{"compound": "Sn3Ge13", "space_group": "Cm", "system": "neutral Ge vacancy defect (VGe) (site 4 of 13), Ge-rich environment, 48 atoms per supercell", "method": "hybrid DFT (HSE06)", "remark": "doubtful: it includes the strain energy of another functional's geometry", "formation energy E_f [eV]": -0.08}
{"compound": "LaN2", "space_group": "I4/mmm", "method": "HSE03", "DOS within ~0.4 eV of EF [states/eV per atom]": 0.495}
{"compound": "ZrTiNb2I12", "space_group": "C2/m", "method": "MS-B86bl", "remark": "doubtful: it includes the strain energy of another functional's geometry", "ΔHf [eV atom⁻¹]": -0.61}
{"compound": "Ni2GaGe2", "space_group": "Pmmn", "system": "(100) surface plane, 4.0-Å-thick slab", "method": "DFT (r2SCAN)", "surface energy σ [J/m^2]": 0.99}
{"compound": "Al2SiS", "space_group": "I-42d", "system": "(110) surface plane, 15.7-Å-thick slab", "method": "PET-OMat-S (machine-learned potential)", "surface energy σ [J/m^2]": 0.70}
{"compound": "HfZrCr4", "space_group": "F-43m", "system": "Ti incorporated on the Hf sublattice (TiHf), 1 out of 4", "method": "hybrid DFT (HSE06)", "substitution energy [eV]": -0.05}
{"compound": "Ta2Ni2GeSi", "space_group": "Pmc21", "system": "(110) surface plane, 9.8-Å-thick slab", "method": "hybrid DFT (HSE06)", "DOS within ~0.2 eV of EF [states/eV per atom]": 0.538}
{"compound": "Hf4SiC2", "space_group": "P21/m", "method": "r2SCAN-L", "DOS within ~0.4 eV of EF [states/eV per atom]": 0.389}